With HSEsol, we obtain for the (0001) surface plane of MgNi2Cu3 (R-3m) (18.8 Å film) an electron work function of 4.13 eV.